{"compound": "tetragonal Nb8Co2PdSb4", "space_group": "I-42m, tetragonal", "method": "DFT (r2SCAN)", "nearest-neighbour Co–Co distance [Å]": 2.47, "Nb–Co nearest-neighbor distance [Å]": 2.59, "Pd–Sb nearest-neighbor distance [Å]": 2.63}
{"compound": "NaAgNpCl6", "space_group": "P-31c", "method": "r2SCAN+rVV10", "Np–Cl nearest-neighbor distance [Å]": 2.61, "Ag–Cl nearest-neighbor distance [Å]": 2.73, "Na–Cl nearest-neighbor distance [Å]": 2.75}
{"compound": "orthorhombic LaNiCu2", "space_group": "Cmcm, orthorhombic", "method": "DFT (r2SCAN)", "Ni–Cu nearest-neighbor distance [Å]": 2.44, "La–Ni nearest-neighbor distance [Å]": 2.65}
{"compound": "monoclinic Tl2UBr4F2", "space_group": "C2/m, monoclinic", "method": "r2SCAN+U", "U–F nearest-neighbor distance [Å]": 2.06, "U–Br nearest-neighbor distance [Å]": 2.86, "Tl–F nearest-neighbor distance [Å]": 3.29}
{"compound": "tetragonal ordered Cs0.5Rb0.5CdF3", "space_group": "P4/mmm, tetragonal", "method": "DFT (r2SCAN)", "Cd–F nearest-neighbor distance [Å]": 2.20, "Rb–F nearest-neighbor distance [Å]": 3.10, "Cs–F nearest-neighbor distance [Å]": 3.14}
{"compound": "monoclinic Sc2Pd3Zn4", "space_group": "C2/m, monoclinic", "method": "DFT (r2SCAN)", "nearest-neighbour Zn–Zn distance [Å]": 2.58, "Sc–Pd nearest-neighbor distance [Å]": 2.69, "Pd–Zn nearest-neighbor distance [Å]": 2.72}
{"compound": "triclinic Li6MnV3(PO4)6", "space_group": "P1, triclinic", "method": "r2SCAN+U", "P–O nearest-neighbor distance [Å]": 1.50, "V–O nearest-neighbor distance [Å]": 1.82, "Li–O nearest-neighbor distance [Å]": 1.92, "Mn–O nearest-neighbor distance [Å]": 2.14}
{"compound": "Rb3HIBr", "space_group": "C2/m", "method": "r2SCAN+rVV10", "Rb–H nearest-neighbor distance [Å]": 2.77, "Rb–Br nearest-neighbor distance [Å]": 3.47, "Rb–I nearest-neighbor distance [Å]": 3.63}
{"compound": "hexagonal EuHgPb", "space_group": "P6_3mc, hexagonal", "method": "DFT (r2SCAN)", "Hg–Pb nearest-neighbor distance [Å]": 3.00, "Eu–Hg nearest-neighbor distance [Å]": 3.27}
{"compound": "monoclinic K3IrCl6", "space_group": "P2_1/c, monoclinic", "method": "r2SCAN+rVV10", "Ir–Cl nearest-neighbor distance [Å]": 2.35, "K–Cl nearest-neighbor distance [Å]": 2.98}
{"compound": "tetragonal CaY5", "space_group": "P4/mmm, tetragonal", "method": "DFT (r2SCAN)", "nearest-neighbour Y–Y distance [Å]": 3.52, "nearest-neighbour Ca–Ca distance [Å]": 3.72}
{"compound": "SrPd3Bi2", "space_group": "C2/m", "method": "DFT (r2SCAN)", "Pd–Bi nearest-neighbor distance [Å]": 2.72, "nearest-neighbour Pd–Pd distance [Å]": 2.75, "Sr–Pd nearest-neighbor distance [Å]": 3.12}
{"compound": "monoclinic KAgHg2Cl6", "space_group": "C2/c, monoclinic", "method": "r2SCAN+rVV10", "Hg–Cl nearest-neighbor distance [Å]": 2.35, "Ag–Cl nearest-neighbor distance [Å]": 2.62, "K–Cl nearest-neighbor distance [Å]": 3.16}
{"compound": "monoclinic NaAgZn2F6", "space_group": "C2/c, monoclinic", "method": "DFT (r2SCAN)", "Zn–F nearest-neighbor distance [Å]": 1.90, "Na–F nearest-neighbor distance [Å]": 2.21, "Ag–F nearest-neighbor distance [Å]": 2.48}
{"compound": "La2IrPdC", "space_group": "P4/mmm", "method": "DFT (r2SCAN)", "Ir–C nearest-neighbor distance [Å]": 1.92, "La–C nearest-neighbor distance [Å]": 2.67, "La–Pd nearest-neighbor distance [Å]": 3.29}
{"compound": "trigonal Bi2TeSCl2", "space_group": "P3m1, trigonal", "method": "r2SCAN+rVV10", "Bi–S nearest-neighbor distance [Å]": 2.74, "Bi–Cl nearest-neighbor distance [Å]": 2.94, "Bi–Te nearest-neighbor distance [Å]": 2.99}
{"compound": "rhombohedral Cs3Cu3P2", "space_group": "R-3m, rhombohedral", "method": "r2SCAN+rVV10", "Cu–P nearest-neighbor distance [Å]": 2.22, "Cs–P nearest-neighbor distance [Å]": 3.59, "Cs–Cu nearest-neighbor distance [Å]": 3.60}
{"compound": "hexagonal ordered CaTe0.5S0.5", "space_group": "P6_3/mmc, hexagonal", "method": "r2SCAN+rVV10", "Ca–S nearest-neighbor distance [Å]": 2.90, "Ca–Te nearest-neighbor distance [Å]": 3.13}
{"compound": "Sb4S5Cl2", "space_group": "Pnma", "method": "r2SCAN+rVV10", "Sb–S nearest-neighbor distance [Å]": 2.46, "Sb–Cl nearest-neighbor distance [Å]": 2.57}
{"compound": "triclinic C11H4Cl2F3N5O3S4", "space_group": "P-1, triclinic", "method": "r2SCAN+rVV10", "C–S nearest-neighbor distance [Å]": 1.70, "C–Cl nearest-neighbor distance [Å]": 1.71}
{"compound": "tetragonal Rh2PtZn", "space_group": "I-4m2, tetragonal", "method": "DFT (r2SCAN)", "Rh–Pt nearest-neighbor distance [Å]": 2.70, "nearest-neighbour Rh–Rh distance [Å]": 2.70, "Rh–Zn nearest-neighbor distance [Å]": 2.70}
{"compound": "tetragonal Li4OsO5", "space_group": "I4/m, tetragonal", "method": "DFT (r2SCAN)", "Os–O nearest-neighbor distance [Å]": 1.90, "Li–O nearest-neighbor distance [Å]": 1.99}
{"compound": "trigonal Zr8Sn2C3N3", "space_group": "P-3m1, trigonal", "method": "DFT (r2SCAN)", "Zr–C nearest-neighbor distance [Å]": 2.25, "Zr–N nearest-neighbor distance [Å]": 2.28, "Zr–Sn nearest-neighbor distance [Å]": 3.08}
{"compound": "tetragonal Ba2AgIn7", "space_group": "P-4m2, tetragonal", "method": "DFT (r2SCAN)", "nearest-neighbour In–In distance [Å]": 2.86, "Ag–In nearest-neighbor distance [Å]": 2.89, "Ba–In nearest-neighbor distance [Å]": 3.75}